Computed values

Cl2 Cu2 P2 W1, neutral point defect V_P in a sheet, 28-atom supercell, elemental reference states by DFT-PBE (remark: doubtful: it includes the strain energy of another functional's geometry) → formation energy 1.25 eV
Co3 Ni1 Si8 (space group No. 221), neutral point defect Ni_Si, 24-atom supercell, elemental reference states by DFT-PBEsol → formation energy 1.27 eV
C2 Cd1 O6 Zn1 (space group No. 148), neutral point defect C_i, 40-atom supercell, elemental reference states by DFT (LDA) → formation energy 4.83 eV
Ge1 Pb1 Si14 (space group No. 111), neutral point defect Cu_i, 32-atom supercell, elemental reference states by RPBE (remark: doubtful: it includes the strain energy of another functional's geometry) → formation energy 1.46 eV
Hf2 Se1 Te3 (space group No. 156), neutral point defect V_Hf (next to 6 Te), 24-atom supercell, elemental reference states by SevenNet-0 (machine-learned potential) (remark: doubtful: it includes the strain energy of another functional's geometry) → formation energy 2.79 eV
YSc2InN4 (space group I-4m2), neutral Sc vacancy (site 1 of 2), under -0.75% of biaxial strain in the (001) plane, 40-atom cell, from the pure elements by PET-OMat-S (machine-learned potential) → formation energy 8.14 eV
α-plumbous oxide, neutral point defect V_O, biaxially strained by -1.5% in the (001) plane, supercell of 32 atoms, oxygen-rich by DFT (LDA) → formation energy 3.69 eV
Hf1 O4 Sn1 (space group No. 65), neutral point defect V_O (next to 1 Hf and 2 Sn), 24-atom supercell, elemental reference states by DFT (LDA) → formation energy 4.94 eV
Al2 As1 P1 (space group No. 156), neutral point defect V_As, 36-atom supercell, elemental reference states by AM05 (remark: doubtful: it includes the strain energy of another functional's geometry) → formation energy 3.97 eV
CuPt-ordered In2AsSb, neutral point defect As_In (next to 1 As and 3 Sb), 28-atom supercell, elemental reference states by MACE-MPA-0 (machine-learned potential) → formation energy 1.03 eV
As1 I1 Mo1 (space group No. 186), neutral point defect Mo_I, 24-atom supercell, elemental reference states by PET-MAD-S 1.6 (machine-learned potential) (remark: doubtful: it includes the strain energy of another functional's geometry) → formation energy 3.51 eV
Mg7ZnO8 (space group C2/m), neutral O vacancy (site 4 of 4), 32-atom cell, from the pure elements by MACE-MPA-0 (machine-learned potential) → formation energy 6.55 eV
Cd3 S1 Se1 Te1 (space group No. 156), neutral point defect V_Se, 24-atom supercell, -1.5% in-plane biaxial strain, (0001)-oriented in the ordered crystal's frame, pure-element reservoirs by PBEsol+D3(BJ) (remark: doubtful: it includes the strain energy of another functional's geometry) → formation energy 3.06 eV
Ga1 N3 Sc2 (space group No. 71), neutral point defect V_N (site 2 of 2), 30-atom supercell, elemental reference states by DFT-PBEsol (remark: doubtful: it includes the strain energy of another functional's geometry) → formation energy 3.11 eV
C1 N1 Ta1 Ti1 (space group No. 160), neutral point defect N_C, 28-atom supercell, elemental reference states by rev-vdW-DF2 (remark: doubtful: it includes the strain energy of another functional's geometry) → formation energy -1.36 eV
Ge1 Si2 (space group No. 156), neutral point defect V_Ge (next to 4 Ge), 36-atom cell, Ge-rich growth conditions by DFT-r2SCAN (remark: doubtful: it includes the strain energy of another functional's geometry) → formation energy 2.52 eV